Simulation summary

According to harmonic transition-state theory on optB88-vdW//rev-vdW-DF2, scission of surface-bound CHCHC into surface-bound CHC and CH on Ir(111) (remark: the same calculation in rev-vdW-DF2 missed its lab check on barriers) has a log10 of the forward rate constant in s⁻¹ (200 °C) of 0.4, a log10 of the forward rate constant in s⁻¹ (300 °C) of 2.7, a log10 of the forward rate constant in s⁻¹ (400 °C) of 4.3 and a log10 of the backward rate constant in s⁻¹ (300 °C, per site at unit coverages) of 2.0.